crystal  space group  functional  maximum acousto-optical figure of merit n⁶p²/(ρv³) for longitudinal sound waves [10⁻¹⁵ s³/kg]  highest value of the Brillouin figure n⁷p²/(ρv) [10⁻⁹ m² s/kg]  mean refractive index change per unit pressure [10⁻³ per GPa]  maximum stress-optic coefficient [per TPa]
CuInS5Zn3  P1, no. 1  r2SCAN+rVV10  6.81  61.7  -1.78  20.61
orthorhombic holmium aluminate  -  r2SCAN+rVV10  0.11  9.3  0.16  1.78
bismuth tantalate (BiTaO4)  Pnna, no. 52  r2SCAN+rVV10  10.09  445  6.28  10.68
GaAsF6  R-3  r2SCAN+rVV10  24.22  235.9  21.25  24.8
CaO8V2Zr  I-4m2, no. 119  r2SCAN+rVV10  1.82  172  1.89  14.95
Cu2HgS4Si  Pmn21, no. 31  r2SCAN+rVV10  38.67  348  -5.61  44.44
ordered Mg0.4Cd0.2Zn0.4Se  Imm2, no. 44  r2SCAN+rVV10  3.25  20.0  -1.38  22.06
In3GaP4  P-43m  r2SCAN+rVV10  41.17  467  -17.41  23.07